r2SCAN+rVV10 predicts that C$_{10}$H$_{18}$N$_8$O$_{14}$U [P-1, No. 2] has an elastic constant (C11) of 24.9 GPa, an elastic constant (C12) of 11.4 GPa, an elastic constant (C13) of 10.5 GPa, an elastic constant (C22) of 16.9 GPa, an elastic constant (C23) of 12.1 GPa and an elastic constant (C33) of 23.0 GPa.

r2SCAN predicts that Ba4Pt3Zn [Pmm2] has an elastic constant (C11) of 59.8 GPa, an elastic constant (C12) of 28.0 GPa, an elastic constant (C13) of 28.1 GPa, an elastic constant (C22) of 57.1 GPa, an elastic constant (C23) of 25.6 GPa and an elastic constant (C33) of 44.9 GPa.

r2SCAN gives BaAl3Si [I4mm] an elastic constant (C11) of 88.8 GPa, an elastic constant (C12) of 34.9 GPa, an elastic constant (C13) of 45.8 GPa, an elastic constant (C33) of 97.9 GPa, an elastic constant (C44) of 59.3 GPa and an elastic constant (C66) of 43.3 GPa.

r2SCAN predicts that Y3IrSn3 [C2/m] has an elastic constant (C11) of 157 GPa, an elastic constant (C12) of 52.4 GPa, an elastic constant (C13) of 44.8 GPa, an elastic constant (C22) of 134 GPa, an elastic constant (C23) of 73.0 GPa and an elastic constant (C33) of 133 GPa.